Compound & Method & Hirshfeld partial charge on the Ir atom of the first reactant [e] & C–I bond length (reacting bond, second reactant) [angstrom] & Mayer bond order of the second reactant's reacting carbon–iodine bond & net atomic charge of the reacting C in reactant 2 by Hirshfeld partitioning [e] \\
\hline
IrCl(CO)$_{3}$ + CH$_{3}$CH$_{2}$I → Ir(C$_{2}$H$_{5}$)ClI(CO)$_{3}$ (gas phase, oxidative addition) & ωB97X-D3(BJ) & 0.00 & 2.13 & 1.03 & -0.08 \\